As4BeSn2Zn in I-4 was studied in DFT-PBEsol, where its formation energy equals -0.15 eV per atom.
Within MACE-MPA-0+D3(BJ) (machine-learned potential), CsIO6Ti in P312 is found to have a formation energy of -1.78 eV per atom.
Within DFT-PBEsol, Be2Ge2P3Sb in C2 is found to have a volume of 18.9 Å³/atom.
Experimentally, unstrained In2S3 (β, I41/amd) has a band gap of 2.0 eV. Within AM05, indium sulfide (In2S3) in C2/m (+3% (001) biaxial strain) is found to have a calculated VBM–CBM gap of 0.90 eV.
Within revPBE0+SOC, CdCsNaS4Sn in I-4 is found to have a calculated minimum vertical band gap of 3.712 eV.
Within PET-OMAD-S (machine-learned potential), GeSe5Zn4 in I4 is found to have a formation energy of -0.41 eV per atom.
As2Ba2Sr in P-3m1 was studied in DFT (LDA), where its Hill-averaged shear modulus GH equals 14.44 GPa, its Young's modulus E in the Hill approximation equals 38.34 GPa, its stiffness matrix element C11 equals 59.27 GPa, its stiffness matrix element C12 equals 34.24 GPa, its stiffness matrix element C13 equals 23.67 GPa and its stiffness matrix element C33 equals 54.77 GPa.
Within PET-OMat-S (machine-learned potential), NiAs-type barium oxide is found to have a volume of 21.4 Å³/atom.
Within DFT (LDA), Ti2NiAl8 in P4/mmm (on the lattice of Zr2NiAl8) is found to have an electronic density of states near the Fermi level (within about 0.4 eV) of 0.513 states/eV per atom.
GeHgLi2Te4 in I-42m was studied in DFT-HSE06, where its formation energy equals -0.54 eV per atom.
As measured, unstrained TiGe2 (Fddd) has a band gap of 0 eV (metallic, no gap). Within DFT-r2SCAN, C54 titanium digermanide (+2% equibiaxial strain in (100), other strain components zero) is found to have a calculated VBM–CBM gap of 0.00 eV.
HfRhNiCu in Pmmm (-0.8% biaxial strain in the (001) plane) was studied in DFT-PBEsol (remark: without LO-TO splitting), where its top zone-centre optical mode equals 243 cm⁻¹.